First-principles data

Mn1 Nb1 Ru1 Ti1 (P4mm)
functional: GGA-PBEsol
density of states within about 0.2 eV of the Fermi energy: 0.323 states/eV per atom
G_VRH: 100.6 GPa
modulus of elasticity (Hill average): 263.9 GPa
C11: 443.2 GPa
C12: 118.0 GPa
C13: 134.8 GPa

Au2 La1 Mg1 Zn2(10-10) surface (P-3m1), thickness t = 11.6 Å
functional: GGA-PBEsol
density of states within about 0.2 eV of the Fermi energy: 0.645 states/eV per atom

La1 N1 Rh1 Si1 (P4/nmm)
functional: LDA
density of states within about 0.2 eV of the Fermi energy: 0.373 states/eV per atom

Ag2 Pt3 (I4/mmm)
functional: HSE
density of states within about 0.2 eV of the Fermi energy: 0.765 states/eV per atom

Pt6 Rh2 Ru1(010) surface (C2/m), thickness t = 5.8 Å
functional: r²SCAN
density of states within about 0.2 eV of the Fermi energy: 1.682 states/eV per atom

V3Mo4 (I4/mmm), (100) surface, 7.6 Å film
functional: r²SCAN
density of states within about 0.2 eV of the Fermi energy: 0.904 states/eV per atom

Ag8 Pt1(001) surface (I4/mmm), thickness t = 4.0 Å
functional: HSE
remark: doubtful
density of states within about 0.2 eV of the Fermi energy: 0.234 states/eV per atom

Ga2 Ni4 Sr1(101) surface (I4/mcm), thickness t = 5.2 Å
functional: HSE
density of states within about 0.2 eV of the Fermi energy: 0.450 states/eV per atom

Sr2Pd2Ga (Fdd2)
functional: r²SCAN
density of states within about 0.2 eV of the Fermi energy: 0.502 states/eV per atom

Al1 In8, (100)-oriented film, ~10 Å thick, outermost In replaced by Pb
functional: GGA-PBEsol
remark: doubtful
density of states within about 0.2 eV of the Fermi energy: 0.502 states/eV per atom

Ge1 Sb2 Ti5(101) surface (I4/mcm), thickness t = 4.6 Å
functional: HSE
density of states within about 0.2 eV of the Fermi energy: 0.563 states/eV per atom

As1 Bi1 Sr1(001) surface (Cmcm), thickness t = 6.5 Å
functional: r2SCAN+D3(BJ)+SOC
remark: doubtful
density of states within about 0.2 eV of the Fermi energy: 0.526 states/eV per atom

Al1 Zn4(0001) surface (R-3m), thickness t = 10.9 Å
functional: r²SCAN
density of states within about 0.2 eV of the Fermi energy: 0.299 states/eV per atom

Ag5 In4(001) surface (P-1), thickness t = 8.8 Å
functional: GGA-PBEsol
density of states within about 0.2 eV of the Fermi energy: 0.429 states/eV per atom

Nb1 Ti8(110) surface (I4/mmm), thickness t = 6.1 Å
functional: r²SCAN
density of states within about 0.2 eV of the Fermi energy: 1.980 states/eV per atom

Ba5 Sr4(100) surface (I4/mmm), thickness t = 14.3 Å
functional: r²SCAN
density of states within about 0.2 eV of the Fermi energy: 1.476 states/eV per atom